Calculated properties

Calculations on ordered Al0.75Ga0.25P0.5As0.5 (Amm2, No. 38) with DFT (PBEsol) (remark: without LO-TO splitting) yield a maximum zone-center phonon frequency (no LO-TO splitting) of 418 cm-1. With rVV10, we obtain for Sn2ZrSe6 (R-3) (-1.2% biaxial strain in the (0001) plane) (remark: without LO-TO splitting) a maximum zone-center phonon frequency (no LO-TO splitting) of 226 cm-1. With rVV10, we obtain for TiPt2Se5Te (Cm, No. 8) (remark: without LO-TO splitting) a maximum zone-center phonon frequency (no LO-TO splitting) of 285 cm-1. Calculations on K2AgPO4 (I-42m, No. 121) with DFT (PBEsol) (remark: without LO-TO splitting) yield a maximum zone-center phonon frequency (no LO-TO splitting) of 953 cm-1. With HSE06 hybrid DFT, we obtain for WPt2Cu (P4/mmm, No. 123) (+0.75% biaxial strain in the (100) plane) (remark: without LO-TO splitting) a maximum zone-center phonon frequency (no LO-TO splitting) of 205 cm-1. With DFT (PBEsol), we obtain for elpasolite Rb2KGaF6 (Fm-3m) (remark: without LO-TO splitting) a maximum zone-center phonon frequency (no LO-TO splitting) of 533 cm-1. With SOGGA, we obtain for TlI (Fm-3m, No. 225) (on the lattice of TlAt) (remark: without LO-TO splitting) a maximum zone-center phonon frequency (no LO-TO splitting) of 49 cm-1. In the lab, unstrained TlI (CsCl type, Pm-3m) shows a zone-centre TO phonon of 52 cm⁻¹. Calculations on Na4Au2PBi (Amm2, No. 38) with HSE06 hybrid DFT (remark: without LO-TO splitting) yield a maximum zone-center phonon frequency (no LO-TO splitting) of 314 cm-1.